Compound  Space group  Case  Functional  Remark  Result
Mo6Ti  C2/m, #12  (110) slab, 8.6-Å-thick slab  PBEsol  -  work function 4.36 eV
CdAs  Pbca, #61  (010) slab, 7.8-Å-thick slab  PBEsol  -  nearest-neighbor distance averaged over all atoms 2.556 Å; extent of the slab's atomic coordinates along the surface normal 5.496 Å; smallest interatomic separation 2.479 Å
ordered Si0.5Ge2.5N4  Pm, #6  Sb_Ge center (site 5 of 5), 1/10 substitution  PBEsol  doubtful  total spin magnetic moment of the cell 0.333 μB; maximum local spin moment 0.061 μB
WNbS4  P-6m2, #187  neutral W_Nb center, 24-site supercell, all Δμ = 0 relative to the elemental phases  PBE  doubtful: it includes the strain energy of another functional's geometry  E_form 0.40 eV
Co4Fe3  I4mm, #107  Pd_Co center (site 3 of 4), x_Pd = 25%  PBEsol  doubtful  electronic DOS in a window of about ±0.4 eV centered on the Fermi energy 1.002 states/eV per atom; spin polarization near the Fermi level -61.59 %; total spin magnetic moment of the cell 13.58 μB
NbSSe  P-3m1  -  LDA  -  electronic DOS in a window of about ±0.2 eV centered on the Fermi energy 0.898 states/eV per atom
lautite (CuAsS)  Pnma  (010) surface, 5.6 Å film  PBEsol  -  VBM depth below vacuum 4.96 eV
LaSi2TaO8  I-4m2, #119  (100) slab, 10.3-Å-thick slab  PBEsol  -  E_surf 0.49 J/m2
Sb2Se2Te  R3m, #160  2D slab, number of layers: 2  HSE06  doubtful  E_vac − E_CBM 4.17 eV
ordered Mg0.75Zn0.25Se0.75S0.25  Cm, #8  -  r2SCAN  -  ρ 3.464 g/cm^3; nearest-neighbor distance averaged over all atoms 2.466 Å; lattice parameter a 15.09 Å; lattice parameter b 4.112 Å; c-axis length 7.116 Å; interaxial angle β in the conventional cell 117.9 °
Al2NP  R3m, #160  neutral N_P center, simulation box of 28 atoms  HSE06  -  theoretical widest band gap in the vicinity of the Fermi level 0.711 eV; theoretical occupied-unoccupied gap 0.711 eV
SnGe2Se2Te  P3m1  (11-20) surface, 4.2 Å film  r2SCAN  -  VBM depth below vacuum 5.13 eV
ordered InSb0.1P0.3As0.6  P1, #1  -  B3LYP  -  theoretical band-gap energy 1.04 eV
AlGa2ScO6  R3, #146  -  RPBE  -  CBM effective mass 0.36 mₑ
TiZrCN  P4/mmm  neutral Ti vacancy, 32-atom cell  LDA  -  electronic DOS in a window of about ±0.4 eV centered on the Fermi energy 0.244 states/eV per atom
TaPO  P21/c  (010) surface, 11.4 Å film  PBE  -  E_surf 1.08 J/m2